Computed values

crystal & space group & system & method & remark & result \\
\hline
cubic Nb$_{3}$Sb & Pm-3n & - & LDA & doubtful & DOS within ~0.2 eV of E$_{F}$ 0.462 states/eV per atom \\
orthorhombic Cu$_{4}$In$_{3}$Sn & Pmm2 & +2.4% uniaxial strain along [001] & LDA & - & DOS within ~0.2 eV of E$_{F}$ 0.306 states/eV per atom \\
trigonal Ga$_{2}$NP & P3m1 & -1.2% uniaxial strain along [0001] & r²SCAN & - & DOS within ~0.2 eV of E$_{F}$ 0.059 states/eV per atom; total energy per atom referenced to zero strain 1.778 meV/atom; applied uniaxial stress (σ > 0 for tension) -3.045 GPa \\
monoclinic AgP$_{2}$VSe$_{6}$ & C2 & - & PBE+D3(BJ) & - & DOS within ~0.2 eV of E$_{F}$ 0.474 states/eV per atom; spin polarization around the Fermi energy 99.81 %; largest local spin magnetic moment μ$_{spin}$ 1.902 μ_B \\
monoclinic NiPdSi$_{2}$ & P2$_{1}$/m & on the lattice of PtPdSi2 & LDA & - & DOS within ~0.2 eV of E$_{F}$ 0.341 states/eV per atom \\
trigonal Ga$_{2}$InNSb$_{2}$ & P3m1 & - & AM05 & - & DOS within ~0.2 eV of E$_{F}$ 0.264 states/eV per atom \\
SbGaNP & Pm & +1.5% uniaxial strain along [001] & PBE+D3(BJ) & - & DOS within ~0.2 eV of E$_{F}$ 0.108 states/eV per atom \\
TaNbSe2Te2 & P3m1 & - & LDA & - & DOS within ~0.2 eV of E$_{F}$ 0.946 states/eV per atom \\
monoclinic PtNi$_{3}$SiGe$_{3}$ & Pm & -2% biaxial strain in the (001) plane & PBE & - & DOS within ~0.2 eV of E$_{F}$ 0.328 states/eV per atom; total energy per atom referenced to zero strain 8.666 meV/atom; average of the two in-plane principal stresses (tension taken as positive) -4.724 GPa \\
rhombohedral AuNbP$_{2}$ & R-3m & - & LDA & - & DOS within ~0.2 eV of E$_{F}$ 0.403 states/eV per atom; average Fermi velocity 3.747 10⁵ m/s \\
MnFe & P4/mmm & +1.6% uniaxial strain along [001] & r²SCAN & doubtful & DOS within ~0.2 eV of E$_{F}$ 1.411 states/eV per atom; average Fermi velocity 3.313 10⁵ m/s; total energy per atom referenced to zero strain 2.120 meV/atom; applied uniaxial stress (σ > 0 for tension) 4.482 GPa \\
TaNbV3Mn & R3m & -2% biaxial strain in the (0001) plane & WC & - & DOS within ~0.2 eV of E$_{F}$ 0.505 states/eV per atom \\